Simulation summary

When a freestanding (011)-oriented HfO2 thin film 8 cation layers thick, cut from the ferroelectric orthorhombic Pca2_1 phase (polar axis c, with 1 × (NH2⁻ added on the positive face and H⁺ added on the negative face) per 37 Å² cell) is calculated with one-shot HSE06 on r2SCAN+rVV10 orbitals and geometries (remark: not checked against measurements; sensitive to the arrangement of H; the k-mesh can miss a band edge), the ionisation energy (polarization's positive face) is 6.50 eV, the ionisation energy (polarization's negative face) is 5.54 eV, the electron affinity (polarization's positive face) is 2.20 eV, the electron affinity (polarization's negative face) is 1.23 eV and the calculated band gap (counting any surface states) is 4.30 eV.
We ran HSE06 on r2SCAN+rVV10 geometries on the 6-cation-layer unsupported (001) slab of anatase TiO2 (space group I41/amd) (bare) (remark: this method missed its lab check; the k-mesh can miss a band edge) and found that its ionisation energy (from the bulk band edge, mean of both faces) is 7.92 eV.
When a free-standing (110) film of 8 cation layers cut from monoclinic (P21/c) ZrO2 (with 1 × (O replaced by NH) on each face per 39 Å² cell) is calculated with one-shot HSE06 on r2SCAN+rVV10 orbitals and geometries (remark: this method missed its lab check; sensitive to the arrangement of H; the k-mesh can miss a band edge), the ionisation energy (from the bulk band edge, mean of both faces) is 6.55 eV.
When a freestanding Hf0.5Zr0.5O2 membrane with (110) faces and 6 cation layers, derived from the tetragonal P42/nmc polymorph (indexed on a 3.6 × 3.6 × 5.2 Å cell, Hf and Zr in alternate planes, with 2 HCl taken up on each face per 26 Å² cell) is calculated with one-shot HSE06 on r2SCAN+rVV10 orbitals and geometries (remark: not checked against measurements; it may have no barrier to the lower form; sensitive to the arrangement of H; only metastable; the k-mesh can miss a band edge), the ionisation energy (mean of both faces) is 8.75 eV, the electron affinity (mean of both faces) is 3.59 eV and the calculated band gap (counting any surface states) is 5.15 eV.
We ran one-shot HSE06 on r2SCAN+rVV10 orbitals and geometries on a (001)-cut slab of θ-Al2O3 (C2/m) with 6 cationic layers and vacuum on both sides (indexed on a 11.8 × 2.9 × 5.6 Å cell, bare) (remark: not checked against measurements; it may have no barrier to the lower form; only metastable; the k-mesh can miss a band edge) and found that its ionisation energy (mean of both faces) is 7.65 eV, its electron affinity (mean of both faces) is 3.40 eV and its calculated band gap (counting any surface states) is 4.25 eV.
When a free-standing (001) film of 2 cation layers cut from β (C2/m) Ga2O3 (indexed on a 12.2 × 3.0 × 5.8 Å cell, bare) is calculated with r2SCAN+rVV10 (remark: not checked against measurements; the film left that phase as it relaxed, and what it became depends on the search; the k-mesh can miss a band edge), the ionisation energy (mean of both faces) is 7.09 eV, the electron affinity (mean of both faces) is 5.13 eV and the calculated band gap (counting any surface states) is 1.97 eV.
When a freestanding (110)-oriented rutile SnO2 (P42/mnm) film 4 cation layers thick (at -2% biaxial strain, bare) is calculated with one-shot HSE06 on r2SCAN+rVV10 orbitals and geometries (remark: not checked against measurements; the k-mesh can miss a band edge), the ionisation energy (mean of both faces) is 8.91 eV.
When a free-standing (110) film of 8 cation layers cut from cubic (fluorite, Fm-3m) CeO2 (in-plane lattice relaxed, with areas as cut, bare) is calculated with one-shot HSE06 on r2SCAN+rVV10 orbitals and geometries (remark: not checked against measurements; the k-mesh can miss a band edge), the ionisation energy (mean of both faces) is 5.83 eV.